{"compound": "PtCu₂", "system": "(001) thin film, approximately 11 Å thick, with Fe on the outermost Cu sites", "method": "DFT-PBEsol", "net moment [μB/atom]": 0.62}
{"compound": "inverse Heusler Fe2CoSi", "space_group": "F-43m", "system": "(110) surface, 7.8 Å film", "method": "optB88-vdW", "net moment [μB/atom]": 1.33}
{"compound": "DyS(1 1 0) surface", "space_group": "Fm-3m", "system": "3.9 Å thick", "method": "r2SCAN+SOC", "remark": "not the ground state", "net moment [μB/atom]": 2.20}
{"compound": "Cs₂CuMnI₅Cl", "space_group": "Fmm2", "method": "r2SCAN+rVV10", "remark": "doubtful", "net moment [μB/atom]": 0.40}